DFT results

Q: What does r2SCAN+rVV10 give for interfacial Co in a coherent heterostructure of Cu(111) and two h-BN layers (site of lowest segregation energy, one solute atom per 0.66 nm², near-coincidence match of 1:1 surface cells, in-plane rotation 0°, misfit accommodated by straining BN 0.7% and 0.7%) (remark: an idealized interface, with no sites tried inside the BN)?
A: The r_min(Co–Cu) measured from the solute is 2.49 Å, the Bader charge on the Co solute atom is 0.21 e, the Hirshfeld magnetic moment of the Co solute is 1.83 μB and the Voronoi volume of the Co solute is 11.2 Å³.